Computed values

| Formula | Space group | Case | Theory | Remark | Energy relative to the ferromagnetic start [meV per Mn atom] |
|---|---|---|---|---|---|
| Mn2PCl | P3m1 | spins alternating (11-20) planes | TPSS | doubtful: it includes the strain energy of another functional's geometry | 73.54 |